La₃Au₃Sb₄ in No. 220 | r2SCAN+rVV10 | electrons per atom (filled shells, La 5d) 2.2 | band centre from the valence band top (filled shells, La 5d) -2.50 eV | electrons per atom (filled shells, La 4f) 0.2 | band centre from the valence band top (filled shells, La 4f) -1.73 eV | electrons per atom (filled shells, Au 5d) 9.5 | band centre from the valence band top (filled shells, Au 5d) -4.90 eV
Fr₂EuAgF₆ in No. 225 | DFT-r2SCAN | electrons per atom (filled shells, Ag 4d) 9.9 | band centre from the valence band top (filled shells, Ag 4d) -0.97 eV | electrons per atom (filled shells, Eu 5d) 1.0 | band centre from the valence band top (filled shells, Eu 5d) -4.37 eV | electrons per atom (filled shells, Eu 4f) 6.2 | band centre from the valence band top (filled shells, Eu 4f) -1.07 eV
C₁₄H₁₅ClN₂O₂S in No. 2 | r2SCAN+rVV10 | electrons per atom (filled shells, N 2p) 3.6 | band centre from the valence band top (filled shells, N 2p) -5.93 eV | electrons per atom (filled shells, S 3p) 4.4 | band centre from the valence band top (filled shells, S 3p) -1.23 eV | electrons per atom (filled shells, Cl 3p) 5.1 | band centre from the valence band top (filled shells, Cl 3p) -3.40 eV
Cu₅ZnGaAl₂ in No. 36 | DFT-r2SCAN | electrons per atom (filled shells, Cu 3d) 9.7 | band centre from the Fermi level (filled shells, Cu 3d) -3.75 eV | electrons per atom (filled shells, Zn 3d) 10 | band centre from the Fermi level (filled shells, Zn 3d) -7.85 eV | electrons per atom (filled shells, Ga 4s) 1.4 | band centre from the Fermi level (filled shells, Ga 4s) -6.53 eV
BaPd₂Pt in No. 166 | DFT-r2SCAN | electrons per atom (filled shells, Ba 5p) 6.0 | band centre from the Fermi level (filled shells, Ba 5p) -13.18 eV | electrons per atom (filled shells, Pd 4d) 9.4 | band centre from the Fermi level (filled shells, Pd 4d) -2.55 eV | electrons per atom (filled shells, Pt 5d) 9.2 | band centre from the Fermi level (filled shells, Pt 5d) -2.47 eV
Ba3P3I2 in Pnma | r2SCAN+rVV10 | electrons per atom (filled shells, Ba 5p) 6.0 | band centre from the Fermi level (filled shells, Ba 5p) -13.56 eV | electrons per atom (filled shells, P 3p) 4.2 | electrons per atom (filled shells, I 5p) 5.7 | band centre from the Fermi level (filled shells, I 5p) -3.30 eV
LaCuSnS₃ in No. 11 | DFT-r2SCAN | electrons per atom (filled shells, La 5d) 1.8 | electrons per atom (filled shells, La 4f) 0.2 | band centre from the valence band top (filled shells, La 4f) -2.02 eV | electrons per atom (filled shells, Cu 3d) 9.7 | band centre from the valence band top (filled shells, Cu 3d) -2.04 eV | electrons per atom (filled shells, Sn 5s) 1.9
RbNbOBr4 in C2 | r2SCAN+rVV10 | electrons per atom (filled shells, Br 4p) 5.4 | band centre from the valence band top (filled shells, Br 4p) -1.21 eV
La₈Co₂S in No. 12 | DFT-r2SCAN | electrons per atom (filled shells, La 5d) 2.3 | band centre from the Fermi level (filled shells, La 5d) -1.30 eV | electrons per atom (filled shells, La 4f) 0.1 | band centre from the Fermi level (filled shells, La 4f) -1.11 eV | electrons per atom (filled shells, Co 3d) 7.9 | band centre from the Fermi level (filled shells, Co 3d) -1.53 eV
Na₂BaPuCl₈ in No. 10 | r2SCAN+U | electrons per atom (filled shells, Ba 5p) 6.0 | band centre from the valence band top (filled shells, Ba 5p) -11.21 eV | electrons per atom (filled shells, Pu 6d) 2.2 | electrons per atom (filled shells, Pu 5f) 4.8 | band centre from the valence band top (filled shells, Pu 5f) -2.45 eV | electrons per atom (filled shells, Cl 3p) 5.5
K₃In₂Bi₂ in No. 71 | r2SCAN+rVV10 | electrons per atom (filled shells, K 3p) 6.0 | band centre from the Fermi level (filled shells, K 3p) -15.23 eV | electrons per atom (filled shells, In 5s) 1.2 | band centre from the Fermi level (filled shells, In 5s) -5.78 eV | electrons per atom (filled shells, In 5p) 2.1 | electrons per atom (filled shells, Bi 6s) 1.7
V₄SbTe₈ in No. 216 | r2SCAN+rVV10 | electrons per atom (filled shells, V 3d) 3.8 | band centre from the Fermi level (filled shells, V 3d) -1.53 eV | electrons per atom (filled shells, Sb 5s) 1.8 | band centre from the Fermi level (filled shells, Sb 5s) -9.76 eV | electrons per atom (filled shells, Sb 5p) 3.0 | electrons per atom (filled shells, Te 5s) 1.8